Calculated properties

| Compound | Symmetry | Case | Method | Remark | Result |
|---|---|---|---|---|---|
| non-crystalline InGaZnO₄ formed by cooling at 270 kelvin per picosecond | - | Zn atom (bonded to 4 O; 2.95 Å from the defect) at an O vacancy (charge +2; the missing O was bonded to 2 In and 2 Zn; nearest metals In at 2.2 Å, In at 2.4 Å, Zn at 2.7 Å, Zn at 2.9 Å and Zn at 3.1 Å) | r2SCAN | not checked against measurements; a learned potential made the glass; without the cell's charged background, about 0.2 eV higher per unit of positive charge; with the core hole its sign may differ | initial-state Zn 1s binding-energy shift (relative to its element's mean in the defect-free film) 0.64 eV; initial-state Zn 1s binding-energy shift (relative to the same atom without the defect) 0.54 eV |
| tetragonal rutile tin(IV) oxide | - | gallium incorporated on the tin sublattice | HSE06 | a charge may not be stable; the host's gap may be too narrow; not checked against measurements | transition level above valence band (0/-1) 0.70 eV; transition level below conduction band (0/-1) 2.16 eV |
| cubic zinc-blende Ga₀.₇₅Sc₀.₂₅N with 2.08% of the cations substituted by B | - | fully relaxed, single Ga₃₅Sc₁₂BN₄₈ SQS | LDA | not checked against measurements | energy relative to the wurtzite phase 43.8 meV per formula unit |
| germanium-I | - | complex formed by a substitutional silicon impurity and a substitutional nitrogen impurity, spin magnetic moments of 1 and 0 μB in charge states 0 and -1, respectively | DD-r2SCAN | such values missed their lab check | relaxation energy (charge 0, from the geometry of charge -1) 0.29 eV; Huang Rhys factor (charge 0, from the geometry of charge -1) 19; effective phonon energy (charge 0, along the 0/-1 configuration coordinate) 15 meV; relaxation energy (charge -1, from the geometry of charge 0) 0.27 eV; Huang Rhys factor (charge -1, from the geometry of charge 0) 18; effective phonon energy (charge -1, along the 0/-1 configuration coordinate) 15 meV |
| PdCu₃ | Pm3̄m | slip by 1/6[112̄] on the (111) plane, slip between atomic layers separated by 2.12 Å | r2SCAN | - | slip vector length 1.499 Å |
| AlMo₃ | Pm3̄n | randomly distributed substitutional Mo on Al sites, 12.0 defects per 100 lattice sites, i.e. 48% of the Al sublattice | PBEsol | - | density of states at the Fermi level 0.62 states/(eV atom) |
| bare Mo(110) surface | - | reaction MoO2Cl2 → MoO2Cl2* (between the inhibitors) at a full inhibitor layer of butylamine (bound by BuNH2 → C4H10N* + ½ H2; 5.9 per nm²), A = 1.54 nm², P = 10 Pa | transition-state theory on rev-vdW-DF2//r2SCAN+rVV10 | not checked against measurements; from a constrained structure, not a true saddle; the adsorbed precursor is ionized, so this holds only at about one per cell; the inhibitors move aside, over an unknown barrier; the top may be a constrained point on the way into the layer; with estimated vibrations | log10 of the net rate per site in s⁻¹, ignoring competing reactions (250 °C) -18.5; log10 of the net rate per site in s⁻¹, ignoring competing reactions (400 °C) -14.5; log10 of the net rate per site in s⁻¹, ignoring competing reactions (550 °C) -11.9 |
| loss of one H atom from adsorbed CH₃C(CH₃)NH to the W(110) surface, leaving CH₃C(CH₃)N* and H* | - | - | RPBE//rev-vdW-DF2 | not checked against measurements | reaction energy (each species adsorbed separately) -1.08 eV |
| β-Ga2O3 (C2/m) with Ta on 2.5% of the Ga sites (9.5×10²⁰ cm⁻³) | - | periodic array of neutral dopants, site beside 6 O, at the undoped r2SCAN lattice, no spin-orbit coupling | LAK on r2SCAN geometries | not checked against measurements | shift of the valence band edge on doping (aligned at the host's cores) -0.045 eV; spectral weight kept by the valence band edge 96 %; share of the valence band edge on Ta 0.0 %; spin splitting of the valence band edge (minority minus majority) 0.001 eV; shift of the conduction band edge on doping (aligned at the host's cores) -0.025 eV; spectral weight kept by the conduction band edge 59 % |
| TMS-functionalized α-cristobalite SiO₂(101) with 2.4 O-TMS and 2.4 OH per nm² | - | C atom (in a molecule with no bond to the surface; bonded to 3 H and C; one of 2 alike) of intact adsorbed iPrOH, 0.61 nm⁻² coverage | r2SCAN on r2SCAN+rVV10 geometries | one of several forms of this termination | Bader charge of C (ground state) 0.21 e; Bader charge of C (with the core hole, counting its charge) -1.11 e; adsorbate's gain of Bader electrons with the core hole (which overstates the charge transfer) 0.07; range of the initial-state C 1s shifts over the like atoms (highest less lowest) 0.05 eV |
| the gas-phase ion-pair formation e⁻ + InMe(NCO) → In(NCO)⁻ + CH3⁺ + e⁻ | - | - | B2GP-PLYP-D3(BJ)//ωB97X-D3(BJ) | not checked against measurements | thermochemical threshold energy at 0 K 9.73 eV |
| gas-phase TaCl₅ + Si₂Cl₆ silylation product complex before separation into Ta(SiCl₃)Cl₄ and SiCl₄ | - | multiplicity = 1 | ωB97M-V//ωB97X-D3(BJ) | not checked against measurements | enthalpy at 298 K relative to the separated reactants 3.3 kJ/mol |
| amorphous In-Ga-O with In:Ga = 2:1 | - | In atom (bonded to 5 O and 1 H; to 6 O without the defect; 1.99 Å from the defect) at interstitial H (charge -1; as H on metal; nearest metals In at 1.9 Å, In at 2.0 Å, In at 2.4 Å, Ga at 2.7 Å and Ga at 3.2 Å) | HSE06 on r2SCAN geometries | such values missed their lab check, which had only other elements; a learned potential made the glass; usually not the lowest form at this charge | quadrupole coupling C_Q of ¹¹⁵In 218 MHz |
| isolated neutral Rh–In atom pair | - | lowest state found, E(AB) − E(A) − E(B) | scalar-relativistic r2SCAN | not checked against measurements | interaction energy (0.8 Å apart) 603.2 eV; interaction energy (0.9 Å apart) 374.2 eV; interaction energy (1 Å apart) 240.6 eV; interaction energy (1.1 Å apart) 156.5 eV; interaction energy (1.2 Å apart) 102.1 eV; interaction energy (1.3 Å apart) 66.03 eV |
| isolated neutral Sc–Sr atom pair | - | lowest state found, E(AB) − E(A) − E(B) | scalar-relativistic PBE0 | not checked against measurements | interaction energy (1.2 Å apart) 62.01 eV; interaction energy (1.3 Å apart) 42.42 eV; interaction energy (1.4 Å apart) 29.23 eV; interaction energy (1.5 Å apart) 20.21 eV; interaction energy (1.6 Å apart) 14.00 eV; interaction energy (1.8 Å apart) 6.861 eV |
| pseudomorphic Au on Mg(0001) | - | - | PBEsol | the same calculation in r2SCAN+rVV10 missed its lab check on wetting | energy per atom to add monolayer 1 from the unstrained bulk metal (negative if it wets) -0.18 eV; energy per atom to add monolayer 2 from the unstrained bulk metal 0.26 eV; energy per atom to add monolayer 3 from the unstrained bulk metal 0.14 eV; change in surface energy from the first monolayer, against the bulk metal -0.32 J/m²; binding energy per atom of the first monolayer against free atoms (positive if bound) 3.91 eV; energy per atom to bury the first monolayer under the substrate's top layer -0.55 eV |